{"formula": "Ca3Mg3In2", "sg": "P-62m", "xc": "DFT (r2SCAN)", "principal EFG component Vzz at the Ca site [×10²¹ V/m²]": 2.17, "asymmetry parameter η of the Ca EFG tensor": 0.53, "absolute value of eQV_zz/h at the calcium nucleus [MHz]": 2.14, "Ca NQR frequency ν_NQR (highest line) [MHz]": 0.445, "principal EFG component Vzz at the Mg site [×10²¹ V/m²]": 1.65, "asymmetry parameter η of the Mg EFG tensor": 0.26}
{"formula": "Zr2FeRh", "sg": "P4/mmm, tetragonal", "xc": "DFT (r2SCAN)", "principal EFG component Vzz at the Zr site [×10²¹ V/m²]": -0.58, "asymmetry parameter η of the Zr EFG tensor": 0.00, "absolute value of eQV_zz/h at the zirconium nucleus [MHz]": 2.49, "Zr NQR frequency ν_NQR (highest line) [MHz]": 0.746, "principal EFG component Vzz at the Fe site [×10²¹ V/m²]": 1.63, "asymmetry parameter η of the Fe EFG tensor": 0.00}
{"formula": "ZnIrTeO6", "sg": "P-31c, trigonal", "xc": "DFT (r2SCAN)", "principal EFG component Vzz at the O site [×10²¹ V/m²]": -13.8, "asymmetry parameter η of the O EFG tensor": 0.41, "absolute value of eQV_zz/h at the oxygen nucleus [MHz]": 8.57, "O NQR frequency ν_NQR (highest line) [MHz]": 2.49}
{"formula": "Y3Ni4In4", "sg": "Immm, orthorhombic", "xc": "DFT (r2SCAN)", "principal EFG component Vzz at the In site [×10²¹ V/m²]": -10.1, "asymmetry parameter η of the In EFG tensor": 0.08, "absolute value of eQV_zz/h at the indium nucleus [MHz]": 188, "In NQR frequency ν_NQR (highest line) [MHz]": 31.4}
{"formula": "AgScS2", "sg": "P-3m1", "xc": "DFT (r2SCAN)", "principal EFG component Vzz at the Ag site [×10²¹ V/m²]": -0.94, "asymmetry parameter η of the Ag EFG tensor": 0.00, "principal EFG component Vzz at the Sc site [×10²¹ V/m²]": -0.013, "asymmetry parameter η of the Sc EFG tensor": 0.00, "absolute value of eQV_zz/h at the scandium nucleus [MHz]": 0.068, "Sc NQR frequency ν_NQR (highest line) [MHz]": 0.015}
{"formula": "NaRu2(P2O7)2", "sg": "P-1, triclinic", "xc": "DFT (r2SCAN)", "principal EFG component Vzz at the Na site [×10²¹ V/m²]": -1.72, "asymmetry parameter η of the Na EFG tensor": 0.57, "absolute value of eQV_zz/h at the sodium nucleus [MHz]": 4.32, "Na NQR frequency ν_NQR (highest line) [MHz]": 2.27}
{"formula": "Sr3Zn2In", "sg": "P4/mmm, tetragonal", "xc": "DFT (r2SCAN)", "principal EFG component Vzz at the Zn site [×10²¹ V/m²]": 1.29, "asymmetry parameter η of the Zn EFG tensor": 0.00, "absolute value of eQV_zz/h at the zinc nucleus [MHz]": 3.82, "Zn NQR frequency ν_NQR (highest line) [MHz]": 1.15, "principal EFG component Vzz at the In site [×10²¹ V/m²]": -7.10, "asymmetry parameter η of the In EFG tensor": 0.00}
{"formula": "NaSn", "sg": "I41/acd, tetragonal", "xc": "DFT (r2SCAN)", "principal EFG component Vzz at the Sn site [×10²¹ V/m²]": -6.76, "asymmetry parameter η of the Sn EFG tensor": 0.63}
{"formula": "MgCo4Si6", "sg": "I-42m, tetragonal", "xc": "DFT (r2SCAN)", "principal EFG component Vzz at the Mg site [×10²¹ V/m²]": 2.08, "asymmetry parameter η of the Mg EFG tensor": 0.00, "absolute value of eQV_zz/h at the magnesium nucleus [MHz]": 10.0, "Mg NQR frequency ν_NQR (highest line) [MHz]": 3.00, "principal EFG component Vzz at the Co site [×10²¹ V/m²]": -3.06, "asymmetry parameter η of the Co EFG tensor": 0.45}
{"formula": "Tl2Pb3PaSe6", "sg": "C2/m, monoclinic", "xc": "r²SCAN+rVV10", "principal EFG component Vzz at the Tl site [×10²¹ V/m²]": 2.33, "asymmetry parameter η of the Tl EFG tensor": 0.66}
{"formula": "Hf6BP2", "sg": "P-62m", "xc": "DFT (r2SCAN)", "principal EFG component Vzz at the B site [×10²¹ V/m²]": -1.00, "asymmetry parameter η of the B EFG tensor": 0.00, "absolute value of eQV_zz/h at the boron nucleus [MHz]": 0.985, "B NQR frequency ν_NQR (highest line) [MHz]": 0.492, "principal EFG component Vzz at the P site [×10²¹ V/m²]": -0.49, "asymmetry parameter η of the P EFG tensor": 0.00}
{"formula": "La2AgGa10", "sg": "I4/mmm, tetragonal", "xc": "DFT (r2SCAN)", "principal EFG component Vzz at the La site [×10²¹ V/m²]": 1.68, "asymmetry parameter η of the La EFG tensor": 0.00, "absolute value of eQV_zz/h at the lanthanum nucleus [MHz]": 8.39, "La NQR frequency ν_NQR (highest line) [MHz]": 1.80, "principal EFG component Vzz at the Ag site [×10²¹ V/m²]": 1.62, "asymmetry parameter η of the Ag EFG tensor": 0.00}
{"formula": "Tl2ThPuSe4", "sg": "P2/m, monoclinic", "xc": "r²SCAN+rVV10", "principal EFG component Vzz at the Th site [×10²¹ V/m²]": 9.30, "asymmetry parameter η of the Th EFG tensor": 0.76, "absolute value of eQV_zz/h at the thorium nucleus [MHz]": 699, "Th NQR frequency ν_NQR (highest line) [MHz]": 192}
{"formula": "Y2Ni", "sg": "C2/m", "xc": "DFT (r2SCAN)", "principal EFG component Vzz at the Ni site [×10²¹ V/m²]": -3.98, "asymmetry parameter η of the Ni EFG tensor": 0.27, "absolute value of eQV_zz/h at the nickel nucleus [MHz]": 15.6, "Ni NQR frequency ν_NQR (highest line) [MHz]": 7.89}
{"formula": "Zr4AlGeC2", "sg": "P-6m2", "xc": "DFT (r2SCAN)", "principal EFG component Vzz at the Al site [×10²¹ V/m²]": -5.24, "asymmetry parameter η of the Al EFG tensor": 0.00, "absolute value of eQV_zz/h at the aluminum nucleus [MHz]": 18.6, "Al NQR frequency ν_NQR (highest line) [MHz]": 5.57, "principal EFG component Vzz at the Ge site [×10²¹ V/m²]": -22.5, "asymmetry parameter η of the Ge EFG tensor": 0.00}
{"formula": "C13H9BrN2O2", "sg": "P21, monoclinic", "xc": "r²SCAN+rVV10", "principal EFG component Vzz at the Br site [×10²¹ V/m²]": 72.7, "asymmetry parameter η of the Br EFG tensor": 0.08, "absolute value of eQV_zz/h at the bromine nucleus [MHz]": 543, "Br NQR frequency ν_NQR (highest line) [MHz]": 272}